Compound; Symmetry; System; Functional; Remark; Result
YCo₃Ga₂; P6/mmm; La_{Y} center (6-fold site), 1-in-6 replacement; HSE12; -; "DOS within ~0.4 eV of EF 0.299 states/eV per atom; spin polarization P close to the Fermi level -8.58 %; net spin magnetic moment per cell 28.1 μ_B; maximum spin magnetic moment on a single atom 2.024 μ_B"
cubic Laves phase LaRh₂; -; Ag_{Rh} center, 1-in-16 replacement; optPBE-vdW; doubtful: the average over energy may be far from the value at the Fermi level itself, and can even change the other way; DOS within ~0.4 eV of EF 0.623 states/eV per atom
AgInSe₂; R3̄m; Mn_{Ag} center, 1-in-7 replacement; DFT (PBEsol); -; "DOS within ~0.4 eV of EF 0.280 states/eV per atom; spin polarization P close to the Fermi level 15.73 %; net spin magnetic moment per cell 4.704 μ_B; maximum spin magnetic moment on a single atom 4.226 μ_B"
Rh₅Sn₃; Cmmm; -; HSE06 hybrid DFT; -; DOS within ~0.4 eV of EF 0.347 states/eV per atom
Hf3Zr2N4; C2/m; C substituting for N (next to 5 Hf and 1 Zr), 8.33% C; r2SCAN meta-GGA; -; DOS within ~0.4 eV of EF 0.373 states/eV per atom
ScAg₂Sb; P4/mmm; Hf_{Sc} center, 1-in-8 replacement; r2SCAN-L; -; DOS within ~0.4 eV of EF 0.314 states/eV per atom
V₃C; Cmcm; O_{C} center, 1-in-6 replacement; HSE06 hybrid DFT; -; DOS within ~0.4 eV of EF 0.321 states/eV per atom
Cr₄FeIr₄; Imm2; -; DFT (PBEsol); -; "DOS within ~0.4 eV of EF 1.236 states/eV per atom; arithmetic mean of the Voigt and Reuss shear moduli 168.3 GPa; aggregate Young's modulus Y (VRH) 431.2 GPa; highest Γ-point phonon frequency of the simulation cell 266.4 cm⁻¹; isotropic Poisson ratio (VRH) 0.281; vL (polycrystal) 6.013 km s⁻¹"
Pt₄Pd₃Al; C2/m; In_{Al} center, 1-in-4 replacement; r2SCAN meta-GGA; -; DOS within ~0.4 eV of EF 0.943 states/eV per atom
Ti₆Ir₇Al₁₆; Fm3̄m; Cd_{Al} center (13-fold site), 1-in-16 replacement; r2SCAN+D3(BJ)-ATM+SOC; doubtful; DOS within ~0.4 eV of EF 0.532 states/eV per atom
BaGa; I4/mmm; -; TPSS; doubtful: the cells may differ in a second way, such as a distortion that only some of them made, so their differences needn't come from the stated change; DOS within ~0.4 eV of EF 0.732 states/eV per atom
Ba₂Ag₄BiAs₃; P4̄m2; neutral Krᵢ center, 30 atoms per supercell; r2SCAN+SOC; -; DOS within ~0.4 eV of EF 0.240 states/eV per atom
InGa3Al2N3AsP2; P1; -; DFT (PBEsol); -; "DOS within ~0.4 eV of EF 0.143 states/eV per atom; mixing enthalpy with respect to R3 Ga₄Al₂N₃AsP₂ and R3 In₄Al₂N₃AsP₂ 45.26 meV/atom"
Sc₄Ag₂InAl; R3̄m; -; r2SCAN meta-GGA; -; DOS within ~0.4 eV of EF 0.724 states/eV per atom
In₃N₂P; P3m1; -; r2SCAN meta-GGA; -; DOS within ~0.4 eV of EF 0.065 states/eV per atom
YNiZn₄; P6̄m2; Cd_{Zn} center (6-fold site), 1-in-24 replacement; BEEF-vdW; -; DOS within ~0.4 eV of EF 0.550 states/eV per atom
VMo₃Ge₅Si₃; Pm; -; r2SCAN+SOC; -; DOS within ~0.4 eV of EF 0.256 states/eV per atom
BaZn₂GeSi; I4mm; neutral Si_{Zn} center, 25 atoms per supercell; r2SCAN+SOC; -; DOS within ~0.4 eV of EF 0.261 states/eV per atom
B2 PdAl; -; Pt_{Al} center, 6.25% Pt substitution; r2SCAN meta-GGA; -; DOS within ~0.4 eV of EF 0.280 states/eV per atom
Sc₃HfC₂S₂; P3m1; Te_{S} center (next to 3 Hf and 3 Sc), 1-in-8 replacement; HSE06 hybrid DFT; -; DOS within ~0.4 eV of EF 0.227 states/eV per atom
Cu₃Si₂; R3̄m; neutral Si_{Cu} center (next to 6 Cu and 6 Si), 35 atoms per supercell; DFT-LDA; -; DOS within ~0.4 eV of EF 0.270 states/eV per atom
Ti5N2; P-1; neutral Ti vacancy (site 2 of 3), 28-atom cell; r2SCAN meta-GGA; -; DOS within ~0.4 eV of EF 0.699 states/eV per atom
Co₅InRhNi; Pm; -; HSE06 hybrid DFT; -; "DOS within ~0.4 eV of EF 0.300 states/eV per atom; spin polarization P close to the Fermi level -21.87 %; maximum spin magnetic moment on a single atom 2.222 μ_B"
NbMo₃S₇Se; Cm; -; rVV10; -; DOS within ~0.4 eV of EF 0.329 states/eV per atom